Q: What does DFT-r2SCAN give for the cubic Sc3Zn3O (1 1 0) surface (Fd-3m) (terminated by a half layer of Zn, with Sc2Zn3O beneath)?
A: The work function Φ is 3.6 eV.

Q: What does r2SCAN+rVV10 give for the tetragonal AgMg2InTe4 (1 0 1) surface (I-42m) (terminated by a half layer of Ag, with Te beneath)?
A: The surface relaxation Δz of the outer Ag atoms (relative to the slab center, outward positive) is -1.14 Å.